Calculated properties

According to PBEsol on HSE06 geometries, an oxygen divacancy in monoclinic hafnium oxide (charge -3, spin 1/2, on the O site with 4 Hf at a mean 2.20 Å and the O site with 4 Hf at a mean 2.20 Å, about Ci symmetry, nucleus: Hf with 6 O at 2.07 to 2.28 Å, with the most spin, mean of 2 alike) (remark: hardly checked against measurements for such a metal; the orbital term is left out, and may be large; the isotropic part lacks core polarization) has a ¹⁷⁷Hf isotropic hyperfine parameter a_iso of -7.82 MHz and an axial part (A∥ − A_iso)/2 of the ¹⁷⁷Hf hyperfine tensor of -2.80 MHz.